Calculated properties

| Crystal | Space group | Method | Remark | Result |
|---|---|---|---|---|
| trigonal Cl₄ORh₄S₃ | P3m1 | r2SCAN+rVV10 | - | direction-averaged hole mass m_h (harmonic mean) 1.965 m_0; G_H 21.88 GPa; Hill-averaged Young's modulus 55.70 GPa; elastic stiffness c11 145.5 GPa; elastic stiffness c12 40.59 GPa |
| orthorhombic As₄Mg₃Rb₂Si | C222 | r2SCAN | - | direction-averaged hole mass m_h (harmonic mean) 1.003 m_0 |
| monoclinic Ca₄CdS₆Sr | C2/m | PBEsol | - | direction-averaged hole mass m_h (harmonic mean) 0.552 m_0; G_H 36.26 GPa; Hill-averaged Young's modulus 91.08 GPa; Poisson's ratio (Hill) 0.256; longitudinal sound speed in the polycrystalline material 5.719 km/s |
| monoclinic S₃SbY | P2₁/m | PBEsol | - | direction-averaged hole mass m_h (harmonic mean) 0.611 m_0; G_H 31.95 GPa; Hill-averaged Young's modulus 82.26 GPa; Poisson's ratio (Hill) 0.287; longitudinal sound speed in the polycrystalline material 4.839 km/s; transverse acoustic velocity v_T in polycrystalline form 2.644 km/s |
| monoclinic AlAsO₄ | P2/c | PBEsol | doubtful | direction-averaged hole mass m_h (harmonic mean) 1.679 m_0 |
| Rb3KSe2 | P-4m2 | TASK | doubtful | direction-averaged hole mass m_h (harmonic mean) 3.338 m_0 |
| rhombohedral ordered CsTa₀.₅Nb₀.₅O₃ | R3m | r2SCAN | doubtful | direction-averaged hole mass m_h (harmonic mean) 2.394 m_0 |
| tetragonal BaF₄Hg | P4/mmm | LDA | doubtful | direction-averaged hole mass m_h (harmonic mean) 2.030 m_0 |
| tetragonal CuLiNaPS₄ | I4̄ | r2SCAN | doubtful | direction-averaged hole mass m_h (harmonic mean) 1.682 m_0 |
| triclinic AlCl₅H₂ | P1 | r2SCAN+D3(BJ) | doubtful | direction-averaged hole mass m_h (harmonic mean) 4.740 m_0 |
| monoclinic Ba₂O₈Ti₃ | C2/m | r2SCAN | - | direction-averaged hole mass m_h (harmonic mean) 1.958 m_0; max. Γ phonon freq. (computed cell) 692.2 cm-1 |
| orthorhombic CsFrH₂Pt | Cmcm | PBEsol | doubtful | direction-averaged hole mass m_h (harmonic mean) 1.006 m_0 |
| orthorhombic ordered Ga₀.₆Al₀.₄As₀.₈Sb₀.₂ | Imm2 | r2SCAN | - | direction-averaged hole mass m_h (harmonic mean) 0.171 m_0 |
| monoclinic O₃Pb₄S | Pm | r2SCAN+rVV10 | - | direction-averaged hole mass m_h (harmonic mean) 2.605 m_0; max. Γ phonon freq. (computed cell) 456.2 cm-1 |
| LaYLuF3Br6 | Cm | rVV10 | doubtful | direction-averaged hole mass m_h (harmonic mean) 1.539 m_0 |
| MgAt2 | P42/nmc | LDA | - | direction-averaged hole mass m_h (harmonic mean) 1.204 m_0 |
| monoclinic Ag₂CuF₆Ga | C2/m | LDA | doubtful | direction-averaged hole mass m_h (harmonic mean) 2.749 m_0 |
| rhombohedral CdHfN₂ | R3̄m | GAM | doubtful | direction-averaged hole mass m_h (harmonic mean) 0.419 m_0 |
| triclinic AsFSe₅ | P1 | HSE06+D3(BJ) | - | direction-averaged hole mass m_h (harmonic mean) 0.598 m_0; G_H 9.03 GPa; Hill-averaged Young's modulus 22.76 GPa; max. Γ phonon freq. (computed cell) 545.2 cm-1; Poisson's ratio (Hill) 0.260 |
| Cs3Li3As2 | R-3m | r2SCAN | - | direction-averaged hole mass m_h (harmonic mean) 1.935 m_0 |
| PbMgSSe | P-4m2 | MGGAC | - | direction-averaged hole mass m_h (harmonic mean) 0.563 m_0 |
| orthorhombic AgS₃SrY | Cmcm | r2SCAN | - | direction-averaged hole mass m_h (harmonic mean) 0.651 m_0 |
| trigonal HfS₂Se₄Zr₂ | P3m1 | r2SCAN+rVV10 | - | direction-averaged hole mass m_h (harmonic mean) 0.289 m_0 |
| tetragonal AsCaCs | P4/nmm | BEEF-vdW | doubtful | direction-averaged hole mass m_h (harmonic mean) 1.410 m_0 |